DFT results

the gas-phase reaction Si(OCH3)3(CH2CH2CH3) + cyclo[OSiH2OSiH2OSiH2OSiH2] → Si(OCH3)2(CH2CH2CH3)(OSiH2OSiH2OSiH2OSiH2OCH3), second reactant: a molecular model of a siloxane ring of four Si; surface modeled: silica by ωB97X-D3(BJ) => entropy of activation at 298 K and 1 bar (singlet pathway, from separated reactants) -243.7 J/(mol K), ΔZPVE from the separated reactants to the singlet TS 10.7 kJ/mol
La2O3 [P-3m1], A-type structure, in tension along [0001], other stresses relaxed by HSE06 on r2SCAN geometries (remark: the same calculation in r2SCAN missed its lab check) => ideal strength in tension, estimated at the strain where the r2SCAN stress peaks 10.5 GPa
a free-standing (-111) film of 3 cation layers cut from monoclinic (P21/c) Hf0.5Zr0.5O2, Hf and Zr in alternate planes, with 4 × (O replaced by 2 F) on each face per 44 Å² cell by r2SCAN+rVV10 (remark: not checked against measurements; the k-mesh can miss a band edge) => E_vac − E_CBM(bulk) averaged over both faces 5.49 eV
amorphous Ta2O5 with 4.7 OH per nm², MoO2Cl2 adsorbed on a full inhibitor layer of aniline (bound by aniline + OH* → C6H6N* + H2O; 3.9 per nm²), 1.27 nm² cell, gas at 10 Pa by transition-state theory on HSE06-D3(BJ)//r2SCAN+rVV10 (remark: not checked against measurements; one patch of a glass that a learned potential made; the slab has a lower form; with estimated vibrations) => base-10 logarithm of the equilibrium fractional coverage of the intact adsorbate at 400 °C, without reactions -8.3
a shorted capacitor of wurtzite GaN (0001) between Ag(111) electrodes, 8 cation planes thick, fcc Ag strained to fit the film, abrupt single-domain model by RPBE on r2SCAN+rVV10 geometries (remark: the same calculation in r2SCAN+rVV10 missed its lab check; includes any change in the interface's bonding) => electron barrier with polarization pointing away from the electrode minus that with it pointing toward the electrode 0.82 eV
hydroxylated (101) surface of α-cristobalite SiO2, 4.9 OH nm⁻², all single silanols, reaction O-SiMe3* + Si2Cl6 → O-Si(SiCl3)Cl2* + SiMe3Cl (inhibitor's displacement; following O-H* + SiMe3(NMe2) → O-SiMe3* + HNMe2; the grafted Si is bonded to one O of the surface; SiCl3 = trichlorosilyl), slab model with a 1.63 nm² lateral cell by r2SCAN+rVV10 => TS distance between the Si and O atoms that become bonded 1.76 Å, TS distance between the Si and Cl atoms that become bonded 2.78 Å, d(Si–O) at the TS (bond cleaved) 2.40 Å, d(Si–Cl) at the TS (bond cleaved) 2.21 Å, ν_i(TS), lower bound 139 cm^-1
Lu-doped wurtzite Ga0.75Sc0.25N with Lu on 16.7% of cation sites, zero stress, one Ga28Sc12Lu8N48 SQS supercell, coherent switching path through the planar layered-hexagonal structure by r2SCAN+rVV10 (remark: this method missed its lab check; real films switch at far lower fields) => intrinsic coercive field from the maximum slope of the switching path, forward 15.2 MV/cm, E_c (intrinsic, max. path slope, backward) 15.6 MV/cm
gaseous Sc(OtBu)3 by PBE0-D3(BJ) => Sc-O bond length (central atom to ligand) 1.871 Å, partial charge on the central Sc from IAO population analysis 1.41 e, Bader charge of the central Sc atom 2.10 e
amorphous In-Ga-O with In:Ga = 1:2, O atom (of those within 4 Å) whose 1s level changes most at interstitial H (charge -1) by LAK ΔSCF on r2SCAN geometries (remark: not checked against measurements; a learned potential made the glass; some sites include a lasting rearrangement of the glass; most sites probably have a lower form) => dispersion (1 s.d.) of oxygen 1s core-level shifts among 8 sites 0.56 eV
gaseous AlMe3(NCMe)⁻, doublet, anion of: (acetonitrile)trimethylaluminium by ωB97X-D3(BJ) => Hirshfeld charge q(Al) 0.44 e, Hirshfeld charge q(CH3) of each methyl ligand -0.33 e, Hirshfeld charge on the acetonitrile ligand -0.45 e, spin population (Hirshfeld) of the aluminum atom 0.05, Hirshfeld spin on each CH₃ ligand 0, Hirshfeld spin population on the acetonitrile ligand 0.94
Y adatom on free-standing monolayer 2H-WS2 by HSE06 (remark: the same atoms are lower as another defect; such sites, shapes and spins missed their lab check) => total spin magnetization for charge state +2 1 Bohr magnetons, d_min(Y–S) in charge state +2 2.60 Å, height of yttrium above the surface atomic plane of the 2D layer (charge state +2) 1.85 Å, Bader charge of the Y atom in charge state +2 1.66 e, total spin magnetization for charge state +1 2 Bohr magnetons, d_min(Y–S) in charge state +1 2.60 Å
isolated neutral Ne–Tl atom pair, energies in the center-of-mass system, classical scattering by the repulsive branch of the lowest state identified by scalar-relativistic Hartree-Fock (remark: not checked against measurements) => transport cross section at 100 eV 3.78 Å², transport cross section at 300 eV 2.26 Å², transport cross section at 1000 eV 1.15 Å², transport cross section at 3000 eV 0.566 Å²
gaseous V(OMe)4⁻, triplet, anion of: tetramethoxovanadium by ωB97X-D3(BJ) => energy of zero-point vibrations 4.441 eV
oxygen vacancy near the a-HfO2/a-Al2O3 interface, 5.5 Å into the amorphous HfO2 from interface 1, total charge 0, reaction: the O vacancy + H2 → 2 H on its cations by RPBE (remark: one path at one site in one model; may include a change elsewhere in the stack; not checked against measurements) => E_FS − E(site⁰) − E(H2, gas) -0.91 eV
amorphous In-Ga-Zn-O (In:Ga:Zn = 2:1:1), O atom (bonded to 2 In and 1 Zn; 3.46 Å from the defect) at an O vacancy holding one H (charge -1; as H on metal; the missing O was bonded to 2 In and 1 Ga; nearest metals Ga at 1.5 Å, In at 1.7 Å, In at 2.3 Å, Ga at 3.8 Å and In at 3.9 Å) by HSE06 on r2SCAN geometries (remark: such values missed their lab check; a learned potential made the glass; metals trap two of the electrons, and in HSE06 such forms are almost never as stable as charge +1; the sign means little, as η is near 1) => ¹⁷O quadrupolar coupling constant C_Q -4.06 MHz
amorphous InGaZnO4 surface bearing 6.9 OH groups per nm², reaction C4H9S* + H* → BuSH at a full inhibitor layer of butanethiol (bound by BuSH + OH* → C4H9S* + H2O; 5.2 per nm²), 1.16 nm² of surface per supercell by optB88-vdW//r2SCAN+rVV10 (remark: r2SCAN+rVV10 missed its lab check on layers' densities and losses; one patch of a glass that a learned potential made; the slab has a lower form) => activation barrier 1.14 eV, energy change of reaction, with the products still adsorbed 0.96 eV, ΔE_rxn (separated products) 2.02 eV, desorption energy of the gaseous by-product 1.06 eV
zero-bias MIM junction of FE Hf0.5Zr0.5O2(111) (Pca2_1) with Ru(0001) on both sides, d = 8 cation planes, ordered cation sublattice, hcp Ru strained to be commensurate with the film, one domain, abrupt junctions, P referred to the cubic fluorite parent phase by PBEsol with a finer k-mesh on r2SCAN+rVV10 geometries (remark: the same calculation in r2SCAN+rVV10 missed its lab check; includes any change in the interface's bonding) => electron barrier with polarization pointing away from the electrode minus that with it pointing toward the electrode -0.19 eV
TiN (100), bare, RuO4 adsorbed on a full inhibitor layer of ethanol (bound by EtOH → C2H5O* + ½ H2; 6.7 per nm²), less one molecule per cell,, 1.78 nm² of surface per supercell by transition-state theory on rev-vdW-DF2//r2SCAN+rVV10 (remark: not checked against measurements; with estimated vibrations) => activation energy of non-dissociative desorption at 250 °C (Arrhenius) 5.22 eV, log10[k_des,mol (s⁻¹)] at 150 °C -44.4, log10[k_des,mol (s⁻¹)] at 250 °C -32.5, log10[k_des,mol (s⁻¹)] at 350 °C -24.5
direct conversion of solid Sn2F4 into Sn2F4 vapor, molecules joined by long bonds, space group C2/c, 4 formula units per primitive cell by rev-vdW-DF2 (remark: this method missed its lab check on differences between like compounds; probably too high, as the crystal has no thermal expansion or disorder) => entropy of sublimation at 298 K and 1 bar 195 J/(mol K)
prereaction complex for the ligand exchange AlCl3(g) + SiH3N(CH3)2(g) → Al(N(CH3)2)Cl2(g) + SiH3Cl(g), singlet spin state by r2SCAN-D4//ωB97X-D3(BJ) (remark: not checked against measurements) => enthalpy change from the free reactants at 298 K -152.7 kJ/mol
gas-phase dissociation Ni(PMe3)⁺ → Ni + PMe3⁺ by ωB97M-V//ωB97X-D3(BJ) (remark: not checked against measurements; unsure, as CCSD(T) disagrees; the double hybrid and the other functionals disagree) => ΔE of dissociation at 0 K 3.64 eV
bare CoSi2(111), ending in a Si-Co-Si trilayer, surface Co atom (bonded to 6 Si, and to O and Mo of the adsorbate; 0.5 Å below the adsorbate-free surface's top heavy atom; one of 2 alike) beside intact adsorbed MoO2Cl2, coverage 0.91 per nm² by PBEsol ΔSCF on r2SCAN+rVV10 geometries (remark: its lab check passed, but had no case like this; partly dissociated, with a bond stretched by over 18%) => Co 2p3/2 CLS relative to the substrate component -0.06 eV
substitutional nitrogen impurity (N_O) in amorphous In-Ga-Zn-O of composition In:Ga:Zn = 1:3:2, O position, pre-defect bond distances (Å): 1.84 (Ga), 1.98 (Zn), 2.01 (Ga), 2.16 (Zn), E_C − E_F = 0, ref. ½N2 and ½O2 by r²SCAN (remark: a learned potential made the glass; not checked against measurements, and a related check on crystals missed; a single hole may be bound too weakly; one site in one model) => E^f (q = 0) 4.50 eV
TiO2 crystallized in the anatase phase, monodomain C2/c phase under +2% (112) epitaxial strain, ideal anatase axes chosen so that a ≤ b, 0 K, lattice vectors fixed by GGA-PBEsol (remark: the same calculation in r2SCAN+rVV10 missed its lab check) => out-of-plane differential permittivity averaged over fields from −1 to +1 MV/cm 52.8, out-of-plane induced polarization at 1 MV/cm 4.58 μC/cm2, stored energy density at an out-of-plane field of 1 MV/cm 2.28 J/cm³
gaseous HfCl3Br, name: bromotrichlorohafnium by ωB97M-V without VV10//ωB97X-D3(BJ) => permanent dipole moment 0.11 D
CCCC/NiSi(111) with mixed Ni/Si termination by optB88-vdW//rev-vdW-DF2 (remark: the same calculation in rev-vdW-DF2 missed its lab check) => formation energy referenced to gas-phase CH4 and H2 7.33 eV
the Ir vacancy on fcc Ir(100), in a larger cell of 175 sites, ideal cut by r²SCAN (remark: this method missed its lab check on pure metals' adatoms) => migration energy barrier 1.33 eV
TiO2 (anatase, 16 f.u.) with Ga on 1 of the Ti sites and Cl on 1 of the O sites, lowest-energy configuration found, relaxed to zero stress, space group P1, parent anatase axes with a ≤ b, single domain at 0 K and constant strain by GGA-PBEsol (remark: the same calculation in r2SCAN+rVV10 missed its lab check; the cell is polar, so this may be a frozen ferroelectric's response) => dielectric constant along b between fields of ±1 MV/cm 62.0, change in b-axis polarization from 0 to 1 MV/cm, for the stiffer sign of the field 5.33 μC/cm2, volumetric capacitive energy density at 1 MV cm⁻¹ along b, for the field sign giving the smaller induced polarization 2.64 J/cm³, field-induced polarization at 1 MV/cm along b in the softer sense 5.48 μC/cm2, energy storage density at 1 MV/cm along b, in the softer direction 2.74 J/cm³
hexagonal LaPdP [P63/mmc, hexagonal], r2SCAN-optimized geometry by LAK + Boltzmann transport with a constant mean free path (remark: not checked against measurements) => relative resistivity change in a transverse magnetic field (orbital effect, averaged over three axes, B times mean free path of 100 T nm) 1.1 %, relative resistivity change in a transverse magnetic field (orbital effect, averaged over three axes, B times mean free path of 1000 T nm) 86 %, three-axis-averaged longitudinal orbital magnetoresistance at Bλ = 100 T·nm 0.030 %, three-axis-averaged longitudinal orbital magnetoresistance at Bλ = 1000 T·nm 0.88 %
GaN (gallium(III) nitride), hafnium at the gallium position, q = +1 by r²SCAN => off-centre shift of hafnium relative to the lattice site 0.04 Å
amorphous In-Ga-Zn oxide (In:Ga:Zn = 2:1:2), In atom (bonded to 5 O at 2.08 to 2.17 Å), defect-free, quenched sample 2 by r²SCAN (remark: such values missed their lab check, which had only other elements; a learned potential made the glass) => indium-115 quadrupolar coupling C_Q 185 MHz, asymmetry parameter η of the electric field gradient tensor 0.74
Si-Si bond oxidation by peracetic acid in water (Si cluster model Si(SiH3)(OH)F-SiH3), 3 extra explicit H2O, [etchant] = 1 M, multistep oxidation pathway by B3LYP-D4/C-PCM (remark: this method missed its lab check) => Gibbs free energy at 25 °C of the upper point relative to the lower point (points taken from the ωB97M-V barrier) 48.2 kJ/mol